Calculated properties

Formula & Space group & Case & Functional & Density of states within about 0.2 eV of the Fermi level [states/eV per atom] & Largest spin moment on one atom [μB] & Largest orbital moment on one atom, in size [μB] \\
\hline
ReAg8 & I4/mmm & on the lattice of RePt8 & optB86b-vdW+SOC & 0.652 & 0.521 & 0.210 \\